Task: estimate the DFT-PBE result for BaFe2PSb (I4mm).
Answer: mean density of states in a window of roughly ±0.2 eV centred on E<sub>F</sub> 0.693 states/eV per atom

Task: estimate the DFT-r2SCAN result for ZrGa<sub>8</sub> (I4/mmm).
Answer: mean density of states in a window of roughly ±0.2 eV centred on E<sub>F</sub> 0.522 states/eV per atom

Task: estimate the DFT (LDA) result for dhcp aluminium (initial space group P63/mmc).
Answer: mean density of states in a window of roughly ±0.2 eV centred on E<sub>F</sub> 0.396 states/eV per atom, G<sub>H</sub> 30.11 GPa, E<sub>Hill</sub> 80.57 GPa and total energy with respect to the face-centered cubic phase 17.47 meV/atom
When Al (fcc, Fm-3m) is measured, the shear modulus is 25 GPa (298 K) and the Young's modulus is 70 GPa.

Q: What does DFT-PBEsol give for rock-salt TiN (Fm-3m)?
A: The mean density of states in a window of roughly ±0.2 eV centred on E<sub>F</sub> is 0.398 states/eV per atom, the ⟨v<sub>F</sub>⟩ is 7.427 10⁵ m/s, the G<sub>H</sub> is 198.3 GPa, the E<sub>Hill</sub> is 488.5 GPa, the C<sub>11</sub> is 644.3 GPa and the C<sub>12</sub> is 133.3 GPa.
Experiment gives it a shear modulus of 192 GPa (cubic), a Young's modulus of 450 GPa (298 K), a C11 of 625 GPa (cubic) and a C12 of 165 GPa (cubic).

Q: What does DFT-PBE give for HfTaSi4 (F222) (+2.4% shear strain between [100] and [010])?
A: The mean density of states in a window of roughly ±0.2 eV centred on E<sub>F</sub> is 0.230 states/eV per atom, the ΔE vs. the undeformed cell is 3.018 meV/atom and the stress in shear is 2.614 GPa.

Q: What does DFT-r2SCAN give for W<sub>3</sub>Ge<sub>2</sub>Si<sub>4</sub> (Cm) (at p = 2 GPa)?
A: The mean density of states in a window of roughly ±0.2 eV centred on E<sub>F</sub> is 0.086 states/eV per atom.

Q: What does DFT-PBE give for CdHgSn<sub>2</sub>S<sub>4</sub> (P3m1)?
A: The mean density of states in a window of roughly ±0.2 eV centred on E<sub>F</sub> is 0.194 states/eV per atom.

Q: What does DFT-r2SCAN give for VW (Cmmm)?
A: The mean density of states in a window of roughly ±0.2 eV centred on E<sub>F</sub> is 0.884 states/eV per atom and the ⟨v<sub>F</sub>⟩ is 5.004 10⁵ m/s.

Task: estimate the DFT-PBE result for IrO<sub>2</sub> (iridium(IV) oxide) (Fm-3m) (constrained to the HfO<sub>2</sub> lattice).
Answer: mean density of states in a window of roughly ±0.2 eV centred on E<sub>F</sub> 0.471 states/eV per atom, ⟨v<sub>F</sub>⟩ 4.668 10⁵ m/s, C<sub>11</sub> 386.0 GPa, C<sub>12</sub> 108.0 GPa, C<sub>44</sub> -23.94 GPa and highest spin moment of any atom 0.000 μB

Q: What does DFT-PBE give for Ge<sub>2</sub>Si<sub>3</sub>C<sub>3</sub>Sn<sub>2</sub> (R3m) (+2.4% (0001) biaxial strain, out-of-plane dimension fixed)?
A: The mean density of states in a window of roughly ±0.2 eV centred on E<sub>F</sub> is 0.096 states/eV per atom, the ΔE vs. the undeformed cell is 13.92 meV/atom and the mean in-plane stress σ<sub>∥</sub> (positive = tensile) is 5.220 GPa.

Task: estimate the rSCAN result for Hf<sub>6</sub>NiSb<sub>2</sub> (P-62m).
Answer: mean density of states in a window of roughly ±0.2 eV centred on E<sub>F</sub> 0.522 states/eV per atom

Q: What does DFT-r2SCAN give for InFeO3 (Pm-3m) (on the lattice of LaFeO3)?
A: The mean density of states in a window of roughly ±0.2 eV centred on E<sub>F</sub> is 0.359 states/eV per atom, the degree of spin polarisation around E<sub>F</sub> is -30.18 % and the highest spin moment of any atom is 3.623 μB.